formula; symmetry; method; remark; electron effective mass m* [m_0]
HgSe₂Zn; P3m1; DFT-r2SCAN; doubtful: the gap is so narrow that the bands may be inverted; 0.03